Calculated properties

Task: estimate the r2SCAN result for BaCaZn2In2 (P-3m1).
Answer: E$_{f}$ -0.47 eV per atom

Q: What does MS-PBEl give for AgNb$_{2}$Ru (#123)?
A: The mean atomic volume is 16.2 Å^3/atom.

Q: What does r2SCAN give for As$_{4}$CdIn$_{2}$Si (#121)?
A: The E$_{f}$ is -0.30 eV per atom.

Task: estimate the r2SCAN+rVV10+SOC result for Mg$_{2}$SSe$_{2}$Zn (#156).
Answer: mean atomic volume 23.7 Å^3/atom

Q: What does PBEsol give for CuInY (#12)?
A: The density of states within about 0.2 eV of the Fermi energy is 0.591 states/eV per atom, the Hill shear modulus is 36.99 GPa, the aggregate Young's modulus Y (VRH) is 96.46 GPa, the unscreened plasma energy averaged over polarisation directions is 3.908 eV, the ⟨ρλ⟩ (orientational average) is 15.08 10⁻¹⁶ Ω m² and the Poisson's ratio ν$_{H}$ in the Hill approximation is 0.304.

Q: What does MACE-MPA-0+D3(BJ) (machine-learned potential) give for InB2AlN4 (I-4)?
A: The softest optical mode frequency at q = 0 (negative if unstable) is 214.8 cm⁻¹.

Task: estimate the vdW-DF3-opt1 result for CoRh$_{3}$Si$_{8}$ (#89).
Answer: density of states within about 0.4 eV of the Fermi energy 0.326 states/eV per atom and mixing energy relative to CoSi$_{2}$ and RhSi$_{2}$ in the I4/mcm structure 16.71 meV per atom

Q: What does PBEsol+DMFT give for CrIrTa$_{2}$ (#123)?
A: The largest long-lived d-shell local moment in the paramagnetic state is 0.055 μB, the maximum instantaneous local moment of a d shell is 1.738 μB and the m*/m$_{band}$ is 1.029.